Computed values

With r²SCAN, we obtain for K2Sc6Se3S6 [P-31m] a density of 3.24 g cm⁻³, a ΔE vs. competing phases of 56 meV per atom, a cohesive energy of 5.03 eV atom⁻¹ and a DOS at the Fermi level of 0.34 per eV per atom. With r²SCAN, we obtain for epsilon-FeSi [P213] a density of 6.36 g cm⁻³, a cohesive energy of 4.94 eV atom⁻¹ and a DOS at the Fermi level of 0.326 per eV per atom. As measured, FeSi (P213) has a density of 6.162 g/cm³ (X-ray). Calculations on Al₄CRbScSe₆ [F4̄3m, cubic] with r²SCAN+rVV10 yield a density of 4.04 g cm⁻³ and a cohesive energy of 4.55 eV atom⁻¹. Calculations on AsCs₁₀Cu₄LiNb₄Te₂₀ [C2, monoclinic] with r²SCAN+rVV10 yield a density of 5.08 g cm⁻³, a cohesive energy of 3.46 eV atom⁻¹ and a DOS at the Fermi level of 0.034 per eV per atom. Calculations on GaGe₄Hf₉ [I4/mcm, tetragonal] with r²SCAN yield a density of 12.15 g cm⁻³, a ΔE vs. competing phases of 48 meV per atom, a cohesive energy of 6.05 eV atom⁻¹ and a DOS at the Fermi level of 0.73 per eV per atom. Calculations on InS₃SeSmSr [Pnma, orthorhombic] with r²SCAN+rVV10 yield a density of 5.23 g cm⁻³ and a ΔE vs. competing phases of 40 meV per atom. Calculations on AsCo₂GdN [Cmcm, orthorhombic] with r²SCAN yield a density of 8.93 g cm⁻³, a ΔE vs. competing phases of 34 meV per atom, a cohesive energy of 4.99 eV atom⁻¹ and a DOS at the Fermi level of 0.53 per eV per atom. With r²SCAN, we obtain for C₁₁Ge₂Ta₁₂ [P3̄m1, trigonal] a density of 13.60 g cm⁻³, a cohesive energy of 8.09 eV atom⁻¹ and a DOS at the Fermi level of 0.368 per eV per atom. Calculations on GeTh₃ [I4̄, tetragonal] (spin polarization neglected) with r²SCAN yield a density of 10.91 g cm⁻³, a cohesive energy of 5.84 eV atom⁻¹ and a DOS at the Fermi level of 1.105 per eV per atom. Measurements on GeTh3 (phase not stated) find a density of 11 g/cm³ (pycnometry). With GGA-PBEsol, we obtain for ScTa3C3 [I4132] a density of 11.81 g cm⁻³, a ΔE vs. competing phases of 37 meV per atom and a DOS at the Fermi level of 0.27 per eV per atom. With r²SCAN+rVV10, we obtain for Ca₂Co₂MgSi₂ [I4/mmm, tetragonal] a density of 3.50 g cm⁻³, a ΔE vs. competing phases of 9 meV per atom, a cohesive energy of 4.12 eV atom⁻¹ and a DOS at the Fermi level of 0.48 per eV per atom. With r²SCAN+rVV10, we obtain for Ag [P3̄1m, trigonal] a density of 10.07 g cm⁻³, a ΔE vs. competing phases of 72 meV per atom, a cohesive energy of 3.10 eV atom⁻¹ and a DOS at the Fermi level of 0.25 per eV per atom. In the lab, Ag (Fm-3m) shows a cohesive energy of 2.95 eV per atom (0 K). In the lab, Ag (cubic close-packed, Fm-3m) shows a density of 10.5 g/cm³. Calculations on Ga₅GeTi₂ [P4₂/nnm, tetragonal] with r²SCAN yield a density of 6.95 g cm⁻³, a ΔE vs. competing phases of 33 meV per atom, a cohesive energy of 3.78 eV atom⁻¹ and a DOS at the Fermi level of 0.25 per eV per atom. With r²SCAN, we obtain for HHfPd₆Sn [P4mm, tetragonal] (spin polarization neglected) a density of 11.96 g cm⁻³, a cohesive energy of 4.65 eV atom⁻¹ and a DOS at the Fermi level of 0.321 per eV per atom. Calculations on CPt₂W₂ [R3̄m, rhombohedral] with r²SCAN yield a density of 18.97 g cm⁻³, a ΔE vs. competing phases of 174 meV per atom, a cohesive energy of 7.09 eV atom⁻¹ and a DOS at the Fermi level of 0.75 per eV per atom. Calculations on Li7BaCo10Al12 [Amm2] with r²SCAN yield a density of 4.00 g cm⁻³, a cohesive energy of 3.80 eV atom⁻¹ and a DOS at the Fermi level of 0.349 per eV per atom.